First-principles data

According to one-shot HSE06 on r2SCAN+rVV10 orbitals and geometries, a freestanding (100)-oriented HfO<sub>2</sub> thin film 6 cation layers thick, cut from the ferroelectric orthorhombic Pca2_1 phase (polar axis c, with 1 × (3 O replaced by 2 N) on each face per 25 Å² cell) (remark: not checked against measurements; the k-mesh can miss a band edge) has an energy from the valence band maximum to the vacuum level (average of both surfaces) of 6.81 eV, an E<sub>ea</sub> averaged over the two sides of 2.55 eV and a theoretical energy gap (counting any surface states) of 4.3 eV.